Computed values

According to r2SCAN, Lu6WO12 (space group R-3) has an incompressibility of 165 GPa.

According to r2SCAN, Ba3AgCrN3 (space group P63/m) has a magnetization M of 0.00 μB/atom.